DFT results

h-boron nitride (space group P63/mmc) / r2SCAN+rVV10 / ρ: 2.34 g cm⁻³ / decomposition energy ΔEd (compound minus competing phases): -1248 meV per atom / cohesive energy Ec: 6.94 eV per atom; vs measured: density = 2.25 g/cm³ (graphite-like, crystal specific gravity), cohesive energy = 6.6 eV per atom (hexagonal)
Th2Na3KP4 (space group P-3m1) / r2SCAN+rVV10 / atomic volume: 26.2 Å^3/atom
Pt2Mg2Ba (space group I4/mmm), (112) face / r2SCAN / work function φ: 3.29 eV
tetragonal calcium wolframate / r2SCAN / self-trapping energy EST of a hole: 0.46 eV / depth of the in-gap state of the self-trapped hole: 1.56 eV
RuCeGe (space group P4/nmm), (001) face / r2SCAN / work function φ: 2.18 eV
AlGaS3 (space group P-3m1), (0001) face / r2SCAN+D4 / specific surface energy: 0.11 J/m^2
HfSi3 (space group Cmmm) / r2SCAN / calculated VBM–CBM gap: 0.00 eV
c-Zr3N4 (space group I-43d) / r2SCAN / calculated lowest direct bandgap: 1.01 eV; vs measured: band gap = 1.6 eV (cubic (c-Zr3N4))
TaS2I2 (space group P-1) / r2SCAN+rVV10 / net magnetization: 0.00 μB/atom
ZIF(Zn) with Cl at ligand site 2 and N at sites 4 and 5 / PBE-D3 / bulk modulus: 10.2 GPa / DC dielectric constant: 2.07 / ρ: 1.08 g cm⁻³
NiY2Br (space group Pnma), (100) face / r2SCAN+rVV10 / specific surface energy: 0.36 J/m^2
LiTiON (space group P-3m1) / HSE06 / calculated VBM–CBM gap: 3.01 eV